- sodium thorium antimonide Na2ThSb2 (P-3m1): GGA-PBEsol lowest zone-centre optic mode frequency (negative when imaginary) 93.35 cm⁻¹
- barium strontium mercury phosphide BaSrHgP2 (Cmc21): HSE lowest zone-centre optic mode frequency (negative when imaginary) 50.02 cm⁻¹